Simulation summary

Within r²SCAN+rVV10, KNaIn2F6 [Pc] is found to have a shear elastic modulus of 16 GPa and a modulus of elasticity of 43 GPa.
Within r²SCAN, PdSb2 [Pa-3] is found to have a shear elastic modulus of 37 GPa and a modulus of elasticity of 98 GPa.
orthorhombic LiTlCd2Te4 [No. 31] was studied in r²SCAN+rVV10, where its shear elastic modulus equals 11 GPa and its modulus of elasticity equals 30 GPa.
tetragonal CsSr2LaRu4Ir4Si4As4 [No. 99] was studied in r²SCAN, where its shear elastic modulus equals 56 GPa and its modulus of elasticity equals 138 GPa.
monoclinic Nb6C5 [No. 12] was studied in r²SCAN, where its shear elastic modulus equals 159 GPa and its modulus of elasticity equals 395 GPa.
hexagonal AuMo2N3 [No. 187] was studied in r²SCAN, where its shear elastic modulus equals 123 GPa and its modulus of elasticity equals 323 GPa.
triclinic TlGa5(OH)6F12 [No. 2] was studied in r²SCAN, where its shear elastic modulus equals 44 GPa and its modulus of elasticity equals 108 GPa.
tetragonal CuPd7S8 [No. 81] was studied in r²SCAN, where its shear elastic modulus equals 34 GPa and its modulus of elasticity equals 93 GPa.
Within r²SCAN, orthorhombic BaThS3 [No. 62] is found to have a shear elastic modulus of 25 GPa and a modulus of elasticity of 66 GPa.
Within r²SCAN, trigonal Hf7C5Bi4 [No. 164] is found to have a shear elastic modulus of 35 GPa and a modulus of elasticity of 88 GPa.
Within r²SCAN, cubic Pb7BiTe8 [No. 225] is found to have a shear elastic modulus of 15 GPa and a modulus of elasticity of 41 GPa.
monoclinic CoNiSi2 [No. 11] was studied in GGA-PBEsol, where its shear elastic modulus equals 83 GPa and its modulus of elasticity equals 218 GPa.
rhombohedral Ca2Mg2Zn4As2Te3Se2 [No. 160] was studied in r²SCAN+rVV10, where its shear elastic modulus equals 24 GPa and its modulus of elasticity equals 61 GPa.
tetragonal LiBaMgGaSiN4 [No. 82] was studied in r²SCAN+rVV10, where its shear elastic modulus equals 70 GPa and its modulus of elasticity equals 177 GPa.
tetragonal Ni5PdBe4Zn3 [No. 107] was studied in r²SCAN, where its shear elastic modulus equals 81 GPa and its modulus of elasticity equals 209 GPa.
ZrSi [Cmcm] was studied in r²SCAN, where its shear elastic modulus equals 56 GPa and its modulus of elasticity equals 147 GPa.